Calculated properties

When RbCdSb (space group No. 194) is calculated with HSE06 hybrid DFT, the calculated least direct gap is 0.75 eV.